{"compound": "Zr₂BC", "space_group": "#166", "method": "r²SCAN", "shear elastic modulus [GPa]": 107, "Young's modulus E [GPa]": 271}
{"compound": "yttrium lead tin germanide (YPbSnGe)", "space_group": "#63", "method": "DFT-LDA", "shear elastic modulus [GPa]": 26, "Young's modulus E [GPa]": 70}
{"compound": "BaB2O4", "space_group": "R-3", "method": "r²SCAN+rVV10", "shear elastic modulus [GPa]": 16, "Young's modulus E [GPa]": 44, "measured": "BaB2O4 (β, R3): shear modulus 11 GPa, Young's modulus 30 GPa"}
{"compound": "niobium palladium sulfide (Nb₂PdS₆)", "space_group": "#12", "method": "r²SCAN+rVV10", "shear elastic modulus [GPa]": 27, "Young's modulus E [GPa]": 68}
{"compound": "CoFe2O4", "space_group": "P4122", "method": "r²SCAN+U", "shear elastic modulus [GPa]": 72, "Young's modulus E [GPa]": 193}
{"compound": "YHfRu₂ intermetallic", "space_group": "#225", "method": "r²SCAN", "shear elastic modulus [GPa]": 75, "Young's modulus E [GPa]": 194}
{"compound": "KThPt₄ intermetallic", "space_group": "#166", "method": "r²SCAN", "shear elastic modulus [GPa]": 40, "Young's modulus E [GPa]": 108}
{"compound": "Cs6Rb8Si4Te3F24", "space_group": "R-3m", "method": "r²SCAN", "shear elastic modulus [GPa]": 6, "Young's modulus E [GPa]": 15}